Simulation summary

vdW-DF3-opt1 run on Ca₃Ag in Pm3̄m, No. 221 finished: density of electronic states g(E) within roughly 0.2 eV on either side of the Fermi level = 0.955 states/eV per atom, average Fermi velocity = 2.906 10⁵ m/s
PBEsol run on CaRhZn₂ in R3m, No. 160 finished: elastic constant C13 = 24.27 GPa, elastic constant C33 = 76.41 GPa, elastic constant C44 = 13.99 GPa, Drude plasma energy ħω_p averaged over directions = 4.711 eV, intraband plasma energy for polarisation parallel to the basal plane = 5.304 eV, Drude ħω_p (c-axis component) = 3.213 eV
PBEsol run on Cd3Sn3S4Se2 in P3m1, on the lattice of Pb3Sn3S4Se2 finished: mean nearest-neighbor separation = 2.732 angstrom, average nearest-neighbor distance at the 6-coordinate Cd site = 2.900 angstrom
r2SCAN+D4 run on BeCu₂SiS₄ in I4̄2m, No. 121, +2% biaxial strain in the (100) plane finished: strain energy per atom = 4.984 meV atom⁻¹, average in-plane stress (tensile positive) = 2.390 GPa